With HSE06 on r²SCAN geometries, we obtain for an O atom (bonded to 1 Ga and 3 Zn at 1.84 to 2.22 Å) in amorphous InGaZnO_x (In/Ga/Zn molar ratio 1/1/4) (defect-free, quenched sample 2) (remark: such values missed their lab check; a learned potential made the glass) a NQCC C_Q for ¹⁷O of -3.50 MHz.